| Crystal | Functional | Remark | Result |
|---|---|---|---|
| B1 LiH(100) covered by cubic NaCl(100) | r2SCAN+rVV10 | - | work of separation 0.217 J/m^2; shortest interfacial contact distance 2.74 Å; interface dipole -0.0602 eV |
| body-centered cubic W(111) covered by hexagonal Co(0001) | r2SCAN+rVV10 | - | work of separation 5.34 J/m^2; shortest interfacial contact distance 2.60 Å; contact potential difference 0.516 eV |
| F-43m InP(100) on I-4 Cu2ZnSnSe4(001), fit 2 | r2SCAN+rVV10 | - | work of separation 1.89 J/m^2; shortest interfacial contact distance 2.22 Å |
| V(110) on ThO2(111) (fluorite structure) | r2SCAN+rVV10 | this method failed a lab check: a work of adhesion's change between two substrates | work of separation 1.83 J/m^2; metal–substrate work of adhesion Wa (not exceeding 2σ_metal) 1.83 J/m^2; equilibrium wetting angle θeq 112 deg |
| P-3m1 Sb2Te(0001) on R-3c InF3(01-12) | r2SCAN+rVV10 | this method failed a lab check: work of separation | work of separation 0.276 J/m^2 |
| B1 MgO(100) covered by orthorhombic SrSn(010) | r2SCAN+rVV10 | this method failed a lab check: work of separation | work of separation 0.465 J/m^2 |
| tetragonal BiOI(001) covered by cubic AgBr(100) | r2SCAN+rVV10 | - | work of separation 0.427 J/m^2; shortest interfacial contact distance 3.12 Å; interface dipole 0.578 eV |
| tetragonal Ba3SiO5(001) covered by cubic YN(100) | r2SCAN+rVV10 | - | work of separation 0.858 J/m^2; shortest interfacial contact distance 2.14 Å; interface dipole 2.14 eV |
| face-centered cubic Pd(100) covered by fcc Cu(100) | r2SCAN+rVV10 | - | work of separation 3.86 J/m^2; shortest interfacial contact distance 2.46 Å; contact potential difference -0.565 eV |
| cubic SrCl2(111) covered by cubic LaB6(111) | r2SCAN+rVV10 | this method failed a lab check: work of separation | work of separation 0.326 J/m^2 |
| tetragonal MnGa(001) covered by cubic TiN(100) | r2SCAN+rVV10 | - | work of separation 2.08 J/m^2; shortest interfacial contact distance 1.97 Å |
| hexagonal BeO(10-10) covered by monoclinic Ni3Sn4(100) | r2SCAN+rVV10 | this method failed a lab check: work of separation | work of separation 0.659 J/m^2 |
| HfO2(001) (Pbca) covered by SiO2(001) (P41212) | r2SCAN+rVV10 | - | work of separation 1.96 J/m^2; shortest interfacial contact distance 1.67 Å; interface dipole 0.0685 eV |
| trigonal Sb2Te(0001) covered by rock-salt NbN(100) | r2SCAN+rVV10 | - | work of separation 0.802 J/m^2; shortest interfacial contact distance 2.89 Å; contact potential difference -1.27 eV |
| P-3m1 MgBr2(0001) on R-3m KBiS2(10-14) | r2SCAN+rVV10 | - | work of separation 0.214 J/m^2; shortest interfacial contact distance 3.43 Å; interface dipole -0.0953 eV |
| orthorhombic AlGaN2(100) [wurtzite (11-20)] covered by orthorhombic MgGeN2(010) | r2SCAN+rVV10 | - | work of separation 4.60 J/m^2; shortest interfacial contact distance 1.86 Å; interface dipole -0.445 eV |